tetragonal TaRh2Au (No. 123); DFT (r2SCAN); field gradient Vzz (Ta): -3.49 ×10²¹ V/m²; field gradient's asymmetry (Ta): 0.00; quadrupole coupling size (Ta): 268 MHz; highest NQR line (Ta): 57.4 MHz; field gradient Vzz (Rh): -5.99 ×10²¹ V/m²; field gradient's asymmetry (Rh): 0.68
Ti6CrSn2 (P-62m); DFT (r2SCAN); field gradient Vzz (Cr): 5.98 ×10²¹ V/m²; field gradient's asymmetry (Cr): 0.00; quadrupole coupling size (Cr): 21.7 MHz; highest NQR line (Cr): 10.8 MHz; field gradient Vzz (Sn): 20.1 ×10²¹ V/m²; field gradient's asymmetry (Sn): 0.03
EuScIn6 (P4/mmm); DFT (r2SCAN); field gradient Vzz (Eu): 3.38 ×10²¹ V/m²; field gradient's asymmetry (Eu): 0.00; quadrupole coupling size (Eu): 73.8 MHz; highest NQR line (Eu): 22.1 MHz; field gradient Vzz (Sc): -1.15 ×10²¹ V/m²; field gradient's asymmetry (Sc): 0.00
rhombohedral LaAu4In3 (No. 166); DFT (r2SCAN); field gradient Vzz (La): 3.84 ×10²¹ V/m²; field gradient's asymmetry (La): 0.00; quadrupole coupling size (La): 19.1 MHz; highest NQR line (La): 4.10 MHz
Cu2MnGeTe2S2 (C2); DFT (r2SCAN); field gradient Vzz (Cu): -2.07 ×10²¹ V/m²; field gradient's asymmetry (Cu): 0.41; quadrupole coupling size (Cu): 11.0 MHz; highest NQR line (Cu): 5.67 MHz; field gradient Vzz (Mn): 3.33 ×10²¹ V/m²; field gradient's asymmetry (Mn): 0.67
CaGe7N10 (Pc); DFT (r2SCAN); field gradient Vzz (Ca): -4.30 ×10²¹ V/m²; field gradient's asymmetry (Ca): 0.28; quadrupole coupling size (Ca): 4.24 MHz; highest NQR line (Ca): 0.902 MHz
SrCa6Mg2 (C2/m); DFT (r2SCAN); field gradient Vzz (Sr): -2.69 ×10²¹ V/m²; field gradient's asymmetry (Sr): 0.59; quadrupole coupling size (Sr): 19.8 MHz; highest NQR line (Sr): 3.21 MHz; field gradient Vzz (Mg): -0.07 ×10²¹ V/m²; field gradient's asymmetry (Mg): 0.94
orthorhombic YBi2RuO8 (No. 65); DFT (r2SCAN); field gradient Vzz (Ru): 2.44 ×10²¹ V/m²; field gradient's asymmetry (Ru): 0.99; quadrupole coupling size (Ru): 27.1 MHz; highest NQR line (Ru): 7.19 MHz
orthorhombic ordered W0.5Mo0.5 (No. 67); DFT (r2SCAN); field gradient Vzz (W): -1.18 ×10²¹ V/m²; field gradient's asymmetry (W): 0.35; field gradient Vzz (Mo): 0.38 ×10²¹ V/m²; field gradient's asymmetry (Mo): 0.54; quadrupole coupling size (Mo): 0.203 MHz; highest NQR line (Mo): 0.058 MHz
orthorhombic BaSc2Te4 (No. 63); r²SCAN+rVV10; field gradient Vzz (Ba): 6.15 ×10²¹ V/m²; field gradient's asymmetry (Ba): 0.06; quadrupole coupling size (Ba): 35.1 MHz; highest NQR line (Ba): 17.6 MHz; field gradient Vzz (Sc): -2.52 ×10²¹ V/m²; field gradient's asymmetry (Sc): 0.25
triclinic C26H30I6N4S2 (No. 2); r²SCAN+rVV10; field gradient Vzz (S): 27.2 ×10²¹ V/m²; field gradient's asymmetry (S): 0.67; quadrupole coupling size (S): 45.6 MHz; highest NQR line (S): 24.5 MHz
tetragonal Mg5PdIn4 (No. 123); DFT (r2SCAN); field gradient Vzz (Pd): 3.80 ×10²¹ V/m²; field gradient's asymmetry (Pd): 0.00; quadrupole coupling size (Pd): 60.7 MHz; highest NQR line (Pd): 18.2 MHz
triclinic SbI3Br2Cl6 (No. 2); r²SCAN+rVV10; field gradient Vzz (Sb): 7.62 ×10²¹ V/m²; field gradient's asymmetry (Sb): 0.85; quadrupole coupling size (Sb): 100 MHz; highest NQR line (Sb): 27.1 MHz; field gradient Vzz (Br): 86.0 ×10²¹ V/m²; field gradient's asymmetry (Br): 0.06
orthorhombic Sc5Pt2Te2 (No. 64); DFT (r2SCAN); field gradient Vzz (Te): -4.18 ×10²¹ V/m²; field gradient's asymmetry (Te): 0.78
tetragonal BaHfOS2 (No. 123); DFT (r2SCAN); field gradient Vzz (S): -4.79 ×10²¹ V/m²; field gradient's asymmetry (S): 0.41; quadrupole coupling size (S): 8.04 MHz; highest NQR line (S): 4.13 MHz
cubic WSi (No. 198); DFT (r2SCAN); field gradient Vzz (W): -6.82 ×10²¹ V/m²; field gradient's asymmetry (W): 0.00; field gradient Vzz (Si): -3.31 ×10²¹ V/m²; field gradient's asymmetry (Si): 0.00